crystal & space group & system & theory & V/N [Å³ per atom] \\
\hline
Cu6Zn & R-3m & -1.5% biaxial strain in the (0001) plane & PBEsol & 11 \\